{"formula": "hexagonal silicon carbide", "sg": "P63mc", "case": "S_Si at the (4,4) quadruple Shockley stacking fault (4SSF) on (0001), polytype 4H, Zhdanov sequence running towards the Si face, q = 0, referenced to its cubic (k) site in the bulk", "xc": "HSE06 on r2SCAN geometries (VASP)", "remark": "not checked against measurements; a lower structure may be missing", "site energy at 0.9 Å from the fault center toward the anion face (hexagonal stacking) [eV]": 0.017, "relative energy of the site with local cubic stacking 1.6 Å from the fault midplane on the cation-face side [eV]": -0.039, "relative energy of the site in a cubic-stacked layer 3.5 Å from the fault centre towards the anion-terminated face [eV]": -0.085}
{"formula": "indium-doped wurtzite Al0.75Sc0.25N (2.08% of cation sites)", "case": "no applied stress, one quasirandom Al35Sc12InN48 supercell, lowest-energy route found for polarity inversion of 48 f.u., path unconstrained", "xc": "HSE06 on r2SCAN+rVV10 geometries", "computed Eg (at the transition state) [eV]": 4.2}
{"formula": "amorphous HfO2 with 6.7×10¹⁴ OH/cm²", "case": "reaction CF3C2H4SH → C3H4F3S* + H* (by S-H scission), A = 1.19 nm², P = 10 Pa", "xc": "transition-state theory on ωB97M-V//r2SCAN+rVV10", "remark": "r2SCAN+rVV10 missed its lab check on sticking probabilities; one patch of a glass that a learned potential made; the product can fall back, so it assumes a further step that takes 1 s; the product is barely a minimum; with estimated vibrations", "lg(r_net / s⁻¹) per site, competing pathways excluded, T = 150 °C": -2.5, "lg(r_net / s⁻¹) per site, competing pathways excluded, T = 250 °C": -4.7, "lg(r_net / s⁻¹) per site, competing pathways excluded, T = 350 °C": -6.2, "lg(r_net / s⁻¹) per site, competing pathways excluded, T = 450 °C": -7.3}
{"formula": "gas-phase reaction Mo(EtCp)2H2 + NH3 → Mo(EtCp)H2(NH2) + EtCpH", "xc": "ωB97M(2)//PBE0-D3(BJ)", "remark": "not checked against measurements; the saddle lies below the separated products; the barrier from the reactants' complex may be much higher", "ΔH^‡ at 298 K for one step, referenced to isolated reactants [kJ mol⁻¹]": 211.8}
{"formula": "gaseous MgCp(SH)", "case": "name: (cyclopentadienyl)(sulfanyl)magnesium", "xc": "binary-encounter-Bethe (BEB) theory on Hartree-Fock orbitals with an ωB97M-V threshold", "remark": "not checked against measurements", "total electron ionization cross section at 10 eV [Å²]": 0.439, "total electron ionization cross section at 12 eV [Å²]": 1.87, "total electron ionization cross section at 15 eV [Å²]": 3.97, "total electron ionization cross section at 20 eV [Å²]": 7.79, "total electron ionization cross section at 30 eV [Å²]": 12.9, "total electron ionization cross section at 50 eV [Å²]": 16.8}
{"formula": "In2O3 with an amorphous structure", "case": "O atom (neighbours In at 2.15 Å (which has 5 O), In at 2.15 Å (5 O), In at 2.18 Å (5 O), In at 2.41 Å (5 O)), sample 2, generated by quenching, no defect introduced", "xc": "HSE06 ΔSCF on r2SCAN geometries", "remark": "not checked against measurements; a learned potential made the glass", "O 1s core-level binding energy shift relative to the O average in the defect-free film [eV]": 0.06}
{"formula": "tetragonal InPd2Y2", "sg": "P4/mbm", "case": "after r2SCAN structural relaxation", "xc": "HSE", "product of bulk resistivity and electron mean free path for current along a, with constant mean free path [×10⁻¹⁶ Ω m²]": 29.7, "c-axis ρ₀λ figure of merit in the constant-mean-free-path approximation [×10⁻¹⁶ Ω m²]": 15.6, "resistivity × mean free path (constant MFP, based on direction-averaged conductivity) [×10⁻¹⁶ Ω m²]": 22.9}
{"formula": "amorphous InGaZnO_x (In/Ga/Zn molar ratio 3/1/2)", "case": "O atom (bonded to 2 In, 1 Ga and 2 Zn; to 1 In, 1 Ga and 2 Zn without the defect; 3.29 Å from the defect) at interstitial H (charge -1; as H on metal; nearest metals In at 1.7 Å, Ga at 1.9 Å, Zn at 2.9 Å, Ga at 3.0 Å and Ga at 3.2 Å)", "xc": "r²SCAN", "remark": "not checked against measurements; a learned potential made the glass; usually not the lowest form at this charge; without the cell's charged background, about 0.2 eV higher per unit of positive charge; with the core hole its sign may differ", "O 1s binding energy shift in the initial-state approximation, relative to the O mean in the pristine film [eV]": -0.21, "initial-state O 1s core-level shift (CLS) from the same atom's binding energy in the pristine structure [eV]": -0.07}